First-principles data

When a Ga atom (bonded to 4 O at 1.81 to 1.89 Å) in amorphous In-Ga-Zn-O (In:Ga:Zn = 3:2:1) (defect-free quenched configuration #1) is calculated with LAK on r²SCAN geometries (remark: such values missed their lab check; a learned potential made the glass), the ⁷¹Ga C_Q is -14.3 MHz.
We ran hybrid DFT (HSE06) on interstitial H in amorphous In-Zn oxide (In:Zn = 1:3) (153-atom sample no. 4) (remark: a learned potential made the glass; not checked against measurements; the RPA puts such levels lower in energy) and found that its depth of the (+1/-1) level below the conduction band edge with each charge state at its most stable site and only the hydride counted at -1 is -1.01 eV and its trap depth below E_C of the (+1/-1) level, with the energetically preferred site taken for each charge is -0.99 eV.
When the gas-phase reaction AlH2(CH2CHCH2) → AlH + CH3CHCH2 is calculated with rev-vdW-DF2//PBE0-D3(BJ) (remark: the same calculation in ωB97M-V missed its lab check on main-group barriers; the saddle lies below the separated products), the activation enthalpy at 298 K (one step) is 99.6 kJ mol⁻¹.
When an m-Hf0.5Zr0.5O2 (111) slab in vacuum (P21/c, 5 cation layers) (alternating Hf and Zr planes, 4 O adsorbed as peroxide on each surface per 49 Å² cell) is calculated with r²SCAN+rVV10 (remark: not checked against measurements), the tensile (+) or compressive (−) surface stress along the cell's 7.29 Å axis is 0.60 N/m, the surface stress σ_s perpendicular to the 7.29 Å cell vector (negative if compressive) is -0.34 N/m and the abs. shear surface stress (along the 7.29 Å cell axis) is 1.56 N/m.
We ran hybrid DFT (HSE06) on monoclinic (P21/c) Hf0.5Zr0.5O2 with Cd on 6.25% of the cation sites and compensating vacancies on 3.12% of the O sites (stress-free, one quasi-random Hf15Zr15Cd2O62 cell) (remark: not checked against measurements) and found that its shortest pseudocubic lattice parameter is 5.148 Å, its middle pseudocubic lattice parameter is 5.201 Å and its maximum pseudocubic lattice parameter is 5.322 Å.
We ran DFT (r2SCAN) on an O atom (bonded to 1 In and 2 Ga; 2.45 Å from the defect) at an O vacancy holding one H (charge +1; as H on metal; the missing O was bonded to 2 In and 1 Ga; nearest metals Ga at 1.8 Å, In at 2.1 Å, In at 2.2 Å, Ga at 3.1 Å and Ga at 3.2 Å) in amorphous In-Ga-Zn oxide (In:Ga:Zn = 1:3:2) (remark: not checked against measurements; a learned potential made the glass; without the cell's charged background, about 0.2 eV higher per unit of positive charge; with the core hole its sign may differ) and found that its initial-state O 1s core-level binding energy shift relative to the O average in the defect-free film is 0.55 eV and its initial-state ΔBE(O 1s) vs. the same atom without the defect is 0.50 eV.
When the reaction Zr* + pyridine(g) → Zr(py)* (py = pyridine) at the added Zr atom (originally bonded to 6 F) on β-ZrF4(100) slab with one ZrF4 unit added (1.54 nm² surface cell) is calculated with RPBE//r²SCAN+rVV10 (remark: not checked against measurements), the energy of reaction for ligand uptake is -1.05 eV.
We ran binary-encounter-Bethe (BEB) theory on Hartree-Fock orbitals with an ωB97M-V threshold on gaseous HfCp2Me2 (name: bis(cyclopentadienyl)dimethylhafnium) (remark: not checked against measurements; its ionization threshold is unsure; Hartree-Fock's electronic state may differ from DFT's) and found that its total ionisation cross section σ_ion for 70 eV electrons is 31.6 Å², its total ionisation cross section σ_ion for 100 eV electrons is 30.6 Å², its total ionisation cross section σ_ion for 200 eV electrons is 24.2 Å², its total ionisation cross section σ_ion for 500 eV electrons is 14.1 Å² and its total ionisation cross section σ_ion for 1000 eV electrons is 8.53 Å².
When gallium substituting for indium in zinc-blende InAs is calculated with hybrid DFT (HSE06) (remark: this method missed its lab check), the only thermodynamically stable charge state is 0.00 e.
We ran PBEsol on rescaled r²SCAN geometries on a freestanding 1.36-nm-thick (110)-oriented thin film of Ir in Fm-3m, #225 (10-layer slab) (remark: this method missed its lab check on elements' work functions) and found that its workfunction ϕ is 5.07 eV.
We ran HSE06-D3(BJ)//r²SCAN+rVV10 on the etch step (*O)2Si(OH)2 + H3PO4(g) → (*O)Si(OH)2(OPO(OH)2) + *OH (H3PO4 breaking the Si-O back bond) on hydroxylated (0001) surface of α-quartz SiO2 with 9.7 geminal Si-OH groups per nm² (1.44 nm² surface cell) (remark: r2SCAN+rVV10 missed its lab check on barriers) and found that its forward barrier from the adsorbed state is 1.95 eV, its transition-state energy relative to the separated reactants is 0.92 eV and its reverse barrier is 0.85 eV.
When the ligand transfer O* + CCl4 → O-CCl3* + Cl*, which hands Cl to a top Ti atom (originally bonded to 5 O) on clean rutile TiO2(110) surface (1.15 nm² surface cell) is calculated with r²SCAN+rVV10 (remark: not checked against measurements; sensitive to the slab's thickness), the pre-reaction adsorption energy, negative for a bound state is -0.73 eV.
When the reaction O-H* + MoO2Cl2 → O-MoO2Cl* + HCl at a full inhibitor layer of 1-octanethiol (bound by OctSH + OH* → C8H17S* + H2O; 4.5 per nm²) on amorphous Al2O3 with 7.2 OH per nm² (1.11 nm² cell) is calculated with optB88-vdW//r²SCAN+rVV10 (remark: not checked against measurements; one patch of a glass that a learned potential made; the separated products may be too high; the slab has a lower form), the overall energy change of reaction from isolated reactants to isolated products is 0.79 eV.
When the reaction Hf(NMe2)4 → Hf(NMe2)3* + NMe2* (Hf(NMe2)4 = tetrakis(dimethylamido)hafnium) at a full inhibitor layer of hexanethiol (bound by HexSH → C6H13S* + ½ H2; 6.1 per nm²), less one molecule per cell, on bare tungsten(110) (1.48 nm² supercell) is calculated with r²SCAN+rVV10 (remark: not checked against measurements; from a constrained structure, not a true saddle; the reference layer relaxed to a lower form), the transition-state energy relative to the separated reactants is 6.10 eV, the activation energy E_a referenced to the adsorbed state is 6.85 eV and the transition-state energy difference between the inhibited and uninhibited surfaces (inhibited − uninhibited, each at its best site) is 9.68 eV.
We ran r²SCAN on r²SCAN+rVV10 geometries on an N atom (bonded to 2 C, and to Si of the surface) of intact adsorbed pyridine on fluorine-passivated Si(100)-2×1 surface with a single F on every dimer atom (0.85 nm⁻² coverage) (remark: at best metastable, as a reacted form is lower) and found that its net Bader charge of the nitrogen atom in the ground state is -1.52 e.
We ran DFT (PBEsol) on antipolar orthorhombic Pbca ZrO2 with an aluminum cation fraction of 18.8% and a compensating oxygen-vacancy concentration of 4.69% of O sites (fully relaxed, single Zr26Al6O61 SQS) (remark: not checked against measurements; the polar phase is strongly distorted) and found that its energy above the polar orthorhombic phase (Pca2_1) is -9.1 meV per formula unit.
When InMe3 adsorbed on bare bixbyite Y2O3(111) (molecular adsorption, coverage 0.52 nm⁻²) is calculated with r²SCAN+rVV10 (remark: not checked against measurements), the E_slab+ads − E_slab − E_ads,free is -2.12 eV.
We ran hybrid DFT (HSE06) on B on Al's site next to interstitial N in wurtzite AlN in P63mc (in its lowest form at each charge) (remark: the spin is unsure; not checked against measurements) and found that its change in charged-state formation energy at E_F = VBM, q = +1, hydrostatic ΔV/V = -1.5% is 23 meV, its change in charged-state formation energy at E_F = VBM, q = +1, hydrostatic ΔV/V = +1.5% is -23 meV, its formation energy at -2% (001) biaxial strain relative to the unstrained crystal, charge state +1, Fermi level at the valence band maximum is -11 meV, its formation energy at +2% (001) biaxial strain relative to the unstrained crystal, charge state +1, Fermi level at the valence band maximum is 18 meV, its ΔE_form (-1% strain, uniaxial stress ∥ [100], q = +1, E_F at VBM, most stable orientation) is -97 meV and its ΔE_form (+1% strain, uniaxial stress ∥ [100], q = +1, E_F at VBM, most stable orientation) is -39 meV.
When Be on Zn's site in ZnInGaO4 in R3m is calculated with DFT (r2SCAN), the number of singly occupied orbitals in the +3 charge state is 1, the number of singly occupied orbitals in the +1 charge state is 1, the number of singly occupied orbitals in the 0 charge state is 0.0 and the local magnetic moment on the Be atom in charge state +3, within its PAW sphere is -0.01 μB.
We ran PBE0-D3(BJ)//ωB97X-D3(BJ) on the gas-phase reaction HfI4 + cyclo[OSiH2OSiH2] → Hf(OSiH2OSiH2I)I3 (second reactant: a molecular model of a siloxane ring of two Si; surface modeled: silica) (remark: not checked against measurements; the new group bends back onto the metal, which a surface may not allow; the bond is only partly broken in the product) and found that its ΔH_rxn at 298 K is -129.6 kJ mol⁻¹.
When the gas-phase reaction BMe2(NEt2) → BHMe2 + EtN=CHMe is calculated with r²SCAN-D4//PBE0-D3(BJ) (remark: not checked against measurements), the enthalpy of activation at 298 K (one step) is 220.3 kJ mol⁻¹.
We ran RPBE//rev-vdW-DF2 on c-CH2CH2CH2CH2CH/Ni(111) (remark: the same calculation in rev-vdW-DF2 missed its lab check) and found that its E_form using CH4 gas and H2 gas as references is 5.58 eV.
We ran ωB97M-V//ωB97X-D3(BJ) on the gas-phase dissociation Cu(vtms)⁺ (rearranged) → Cu + SiMe3(vinyl)⁺ (vtms: vinyltrimethylsilane) (remark: not checked against measurements; unsure, as CCSD(T) disagrees) and found that its energy change on dissociation at 0 K is 4.14 eV.
We ran ωB97M-V/C-PCM//B3LYP-D4 on the aqueous cleavage of the Si-H bond of Si(SiH3)(CH3)(OH)-H (a cluster model of silicon with carbon) by HF2⁻ (with 3 extra explicit water molecules and 1 M etchant, via an associative route) (remark: this method missed its lab check) and found that its Δ‡G at 25 °C (greatest increase from the reactants or any preceding local minimum) is 64.9 kJ mol⁻¹ and its log10(k_Eyring/s⁻¹) per bond at 25 °C with 1 mol/L etchant is 1.4.